formula	symmetry	system	theory	remark	result
alpha-Al2O3	R-3c	Na on Al's site, net spin 1 μB at charge -1 and 0 μB at charge -2	DD-r2SCAN	-	trap level E_t − E_v (-/2-) 2.53 eV; trap depth E_c − E_t (-/2-) 7.62 eV
a-SiO₂ slab with a surface OH concentration of 4.1 per nm²	-	reaction (O)2AlCl* + H2O → (O)2Al(OH)* + HCl (co-reactant's ligand exchange; following O-H* + AlCl3 → O-AlCl2* + HCl and then O-H* + O-AlCl2* → (O)2AlCl* + HCl; the grafted Al is bonded to two O and one OH of the surface), lateral cell size 1.45 nm²	RPBE//r2SCAN+rVV10	not checked against measurements; includes a rearrangement of the surface; one patch of a glass that a learned potential made	binding energy of the reactant to the surface (negative if bound) -0.52 eV
hafnium orthosilicate	I4₁/amd, No. 141	Ti on the Hf site, charge +1, spin 1/2, about C1 symmetry, nucleus: O with 1 Si at 1.65 Å and 2 Hf at 2.17 to 2.26 Å, 2.41 Å from the atom with the most spin	DFT-HSE06	-	isotropic part of the ¹⁷O hyperfine tensor -34.6 MHz; ¹⁷O anisotropic HFCC A_aniso (A∥ = A_iso + 2A_aniso) -37.0 MHz; nuclear quadrupole coupling constant of ¹⁷O 3.08 MHz; η_Q 0.35; net spin within the atom's Voronoi cell 0.219 electrons; s-orbital spin population in the atom's PAW sphere 0.006 electrons
In vacancy near the interface of In₀.₅Ga₀.₅As strained in-plane to the InP(001) lattice	-	2.2 Å into the In₀.₅Ga₀.₅As from interface 1, site bonded to 4 As	DFT-HSE06	one site in one model; the defect moves or rebonds away from this site; this method missed its lab check	effective correlation energy U for defect charge q = +2 -0.54 eV